DFT results

Within RPBE//r²SCAN+rVV10, 4H-SiC(0001), with one H on each top Si atom, after replacing 1.0 H per nm² by Br (0.98 nm² cell) (remark: on the hexagonally stacked one of this polytype's two terraces; r2SCAN+rVV10 missed its lab check on level shifts) is found to have a shift of the vacuum level from the unmodified surface (against the potential deep in the slab) of 0.13 eV.
GaN(0001) with 75% of the surface Ga atoms terminated by NH2 and 25% by NH3, after adsorption of 5.7 HF/nm² (1.05 nm² surface cell) was studied in r²SCAN+rVV10 (remark: the polar slab has an unscreened field), where its shift of the vacuum level from the unmodified surface (against the potential deep in the slab) equals 0.36 eV.
Within HSE06//r²SCAN+rVV10, I-covered Si(111) at 7.8 I atoms/nm², starting from the clean (2×2) reconstruction with adatoms and rest atoms (1.53 nm² surface cell) (remark: a rebuilt layer, which a real surface needn't reach; r2SCAN+rVV10 missed its lab check on level shifts) is found to have a shift of the vacuum level from the unmodified surface (against the potential deep in the slab) of 0.36 eV.
Within HSE06//r²SCAN+rVV10, H-passivated Ge(111) (one H per top Ge atom) in which 4.8 H/nm² have been swapped for Cl (1.25 nm² surface cell) (remark: r2SCAN+rVV10 missed its lab check on level shifts) is found to have a shift of the vacuum level from the unmodified surface (against the potential deep in the slab) of 1.42 eV.
the initially bare β-Si3N4(10-10) surface at an adsorbed H coverage of 6.0 nm⁻² (1.32 nm² surface cell) was studied in RPBE//r²SCAN+rVV10 (remark: a rebuilt layer, which a real surface needn't reach), where its shift of the vacuum level from the unmodified surface (against the potential deep in the slab) equals -0.99 eV.
surface-hydroxylated hexagonal La2O3(0001) with a rearranged, OH-bearing structure, after replacement of 10.0 × 10¹⁴ OH/cm² with Br (1.20 nm² surface cell) was studied in rev-vdW-DF2//r²SCAN+rVV10 (remark: a rebuilt layer, which a real surface needn't reach), where its shift of the vacuum level from the unmodified surface (against the potential deep in the slab) equals 2.60 eV.
fluorinated MgO(111), with 13.1 bridging F per nm², after adsorbing 2.2 HF per nm² (0.92 nm² cell) was studied in rev-vdW-DF2//r²SCAN+rVV10, where its shift of the vacuum level from the unmodified surface (against the potential deep in the slab) equals 0.57 eV.
Within RPBE//r²SCAN+rVV10, a rearranged, initially bare monoclinic ZrO2(001) surface in which 0.9 O atoms per nm² have each been replaced by 2 Br (1.07 nm² surface cell) is found to have a shift of the vacuum level from the unmodified surface (against the potential deep in the slab) of 0.33 eV.
Within rev-vdW-DF2//r²SCAN+rVV10, a rearranged OH-bearing amorphous SiO2 surface at an adsorbed HF coverage of 2.8 nm⁻² (1.45 nm² surface cell) (remark: a rebuilt layer, which a real surface needn't reach; one patch of a glass that a learned potential made) is found to have a shift of the vacuum level from the unmodified surface (against the potential deep in the slab) of 0.48 eV.
Within r²SCAN+rVV10, the tetragonal SrTiO3(001) surface with SrO termination, bare to begin with, plus 5.0 adsorbed HF per nm² (1.21 nm² surface cell) (remark: a rebuilt layer, which a real surface needn't reach) is found to have a shift of the vacuum level from the unmodified surface (against the potential deep in the slab) of 2.59 eV.
Within r²SCAN+rVV10, InP (110) surface, bare before adsorption, with 2.7 × 10¹⁴ Cl atoms/cm² adsorbed (1.47 nm² surface cell) (remark: a rebuilt layer, which a real surface needn't reach; this method missed its lab check on level shifts) is found to have a shift of the vacuum level from the unmodified surface (against the potential deep in the slab) of 1.01 eV.